Computed values

DD-RSH-CAM run on chalcopyrite AgInS2 (I-42d), Cu_Ag, 1 in every 8 substituted finished: calculated largest energy gap near the Fermi level = 1.832 eV, calculated highest occupied to lowest unoccupied eigenvalue gap = 1.832 eV [observed: undoped AgInS2 (chalcopyrite, I-42d): band gap 1.9 eV (direct, at unspecified low temperature, electroreflectance)]
HISS run on CoPt2 (P-62m) (remark: doubtful: the run may have ended in a false, metastable or unconverged electronic or spin state) finished: net magnetization = 1.0 μB per atom
HSE run on CaPbF6 (Fm-3m), vanadium atom occupying a lead lattice site, 1 in every 4 substituted finished: calculated highest occupied to lowest unoccupied eigenvalue gap = 3.142 eV, total spin moment per cell = 1 μB, highest spin magnetic moment among all atomic sites = 0.962 μB
vdW-DF2 run on Ti6RuCu5 (P4mm), neutral Ti_Ru, supercell size: 48 atoms finished: DOS within ~0.4 eV of E_F = 0.775 states/eV per atom
r²SCAN run on SnGe3Si2N8 (R-3m) finished: unit cell dimension a = 5.789 Å, lattice constant c = 14.29 Å
r²SCAN run on Y4Au3Al (Pmm2), neutral V_Y (next to 4 Al and 3 Au), 32-atom host supercell, chemical potentials taken from the elemental phases finished: formation energy = 2.6 eV
SG4 run on LaPtNi2Pd2 (Cmmm) finished: calculated band gap = 0.0 eV
OFR2 run on SnSi5 (Cmc2_1), neutral Sn_i, supercell size: 36 atoms finished: DOS within ~0.4 eV of E_F = 0.188 states/eV per atom
GGA-PBEsol run on Fe2Pd6Au (Fmmm) finished: average volume per atom = 14 Å³/atom
r²SCAN run on Ca2Pd3Zn (R-3m), neutral V_Zn, supercell size: 24 atoms finished: mean outward displacement of first-shell atoms from the defect site = 0.025 Å, maximum host-atom displacement Δr_max = 0.060 Å
r²SCAN run on La2Pt4ZnGa3 (P-4m2), neutral V_Pt (site 2 of 3), 30-atom host supercell, chemical potentials taken from the elemental phases finished: formation energy = 1.6 eV
HSEsol run on Nb4VC5(110) surface (C2/m), thickness t = 11.8 Å finished: work function φ = 3.6 eV
GGA-PBEsol run on Sr3GeO (Imma), Si substituting for Ge, 1 in 8 finished: calculated highest occupied to lowest unoccupied eigenvalue gap = 0.102 eV
WC run on Y5Bi4Se (I4/m), neutral V_Y (next to 4 Bi and 2 Se), supercell size: 30 atoms finished: DOS within ~0.4 eV of E_F = 0.228 states/eV per atom
HSE run on GaAl4P4As(100) surface (Imm2), thickness t = 3.9 Å finished: specific surface energy = 0.7 J/m²
r²SCAN run on Pd4Cu5 (Immm) finished: unit cell dimension a = 2.733 Å, lattice constant b = 8.101 Å, lattice constant c = 10.65 Å, ρ_calc = 10.47 g/cm3, mean nearest-neighbour distance = 2.540 Å, shortest interatomic distance d_min = 2.441 Å
r²SCAN run on PtCu2Al(110) surface (F-43m), thickness t = 8.4 Å (remark: doubtful) finished: DOS within ~0.2 eV of E_F = 0.280 states/eV per atom
r²SCAN run on In2Te(001) surface (C2/m), thickness t = 12.6 Å finished: DOS within ~0.2 eV of E_F = 0.206 states/eV per atom
HISS run on LaYGe3 (Cmcm), (001) surface, 8.0 Å film (remark: doubtful: it includes the strain energy of another functional's geometry) finished: specific surface energy = 0.9 J/m²
SG4 run on ScNi2Sb (P63/mmc), (10-10) surface, 10.9 Å film finished: work function φ = 3.4 eV
mTASK run on SnPo(110) surface (F-43m), thickness t = 12.7 Å finished: ionization energy = 4.5 eV
GGA-PBEsol run on Hf2InN (R-3m), S_N, 1 in every 7 substituted finished: DOS within ~0.4 eV of E_F = 0.386 states/eV per atom
r2SCAN+SOC run on Pd6Au5Al (Immm), neutral V_Au (site 2 of 3), 24-atom host supercell, chemical potentials taken from the elemental phases (remark: doubtful: it includes the strain energy of another functional's geometry) finished: formation energy = 1.5 eV
HSE run on Rh3Ni (Pm-3m), Ag_Ni, 1 in every 8 substituted finished: DOS within ~0.4 eV of E_F = 0.688 states/eV per atom, spin polarization near the Fermi level = -21.52 %, highest spin magnetic moment among all atomic sites = 1.217 μB